1. gaseous CuI2, name: copper diiodide: B2GP-PLYP-D3(BJ)//ωB97X-D3(BJ) (remark: not checked against measurements; the double hybrid and the other functionals disagree; an electronic state is unsure; probably a little low, as the bonds to iodine come out too short) vertical photodetachment energy of the anion 5.17 eV
2. gaseous ZrF(OH), name: fluoro(hydroxo)zirconium: CCSD(T)//ωB97X-D3(BJ) (remark: not checked against measurements) vertical photodetachment energy of the anion 0.99 eV
3. gaseous WI, name: tungsten monoiodide: ωB97M-V//ωB97X-D3(BJ) (remark: not checked against measurements; includes a large, rough spin-orbit shift; a ground state's spin is unsure; probably a little low, as the bonds to iodine come out too short) vertical photodetachment energy of the anion 1.83 eV
4. gaseous PhCN, name: benzonitrile: ωB97M-V//ωB97X-D3(BJ) (remark: not checked against measurements) vertical photodetachment energy of the anion 0.22 eV
5. gaseous NbI, name: niobium monoiodide: PBE0-D3(BJ)//ωB97X-D3(BJ) (remark: not checked against measurements; a ground state's spin is unsure; probably a little low, as the bonds to iodine come out too short) vertical photodetachment energy of the anion 1.40 eV
6. gaseous Se(OH)(OMe), name: hydroxo(methoxo)selenium: ωB97M-V//ωB97X-D3(BJ) (remark: not checked against measurements; spin-contaminated) vertical photodetachment energy of the anion 2.74 eV
7. gaseous OEt, name: ethoxyl radical: B2GP-PLYP-D3(BJ)//ωB97X-D3(BJ) (remark: not checked against measurements) vertical photodetachment energy of the anion 1.80 eV
8. gaseous SiCl4, name: silicon tetrachloride: ωB97M-V//ωB97X-D3(BJ) (remark: not checked against measurements) vertical photodetachment energy of the anion 2.79 eV
9. gaseous La(iPrCp), name: (isopropylcyclopentadienyl)lanthanum: ωB97M-V//ωB97X-D3(BJ) (remark: not checked against measurements; spin-contaminated) vertical photodetachment energy of the anion 0.56 eV
10. gaseous La(iPr-fmd), name: (N,N'-diisopropylformamidinato)lanthanum: PBE0-D3(BJ)//ωB97X-D3(BJ) (remark: not checked against measurements) vertical photodetachment energy of the anion 0.48 eV
11. gaseous ZrCl(OH)3, name: chlorotrihydroxozirconium: CCSD(T)//ωB97X-D3(BJ) (remark: not checked against measurements; the ion is at best metastable) vertical photodetachment energy of the anion 1.50 eV
12. gaseous ReO3Me, name: methyltrioxorhenium: ωB97M-V//ωB97X-D3(BJ) (remark: not checked against measurements; unsure, as CCSD(T) disagrees) vertical photodetachment energy of the anion 2.00 eV
13. gaseous SnMe2I2, name: diiododimethyltin: CCSD(T)//ωB97X-D3(BJ) (remark: not checked against measurements; probably a little low, as the bonds to iodine come out too short) vertical photodetachment energy of the anion 2.59 eV
14. gaseous Zr(OH)2, name: dihydroxozirconium: B2GP-PLYP-D3(BJ)//ωB97X-D3(BJ) (remark: not checked against measurements) vertical photodetachment energy of the anion 0.59 eV
15. gaseous MoCp(NO), name: (cyclopentadienyl)(nitrosyl)molybdenum: PBE0-D3(BJ)//ωB97X-D3(BJ) (remark: not checked against measurements) vertical photodetachment energy of the anion 1.63 eV
16. gaseous AlH(AsH3), name: (arsine)hydridoaluminium: B2GP-PLYP-D3(BJ)//ωB97X-D3(BJ) (remark: not checked against measurements) VDE (rearranged anion) 1.36 eV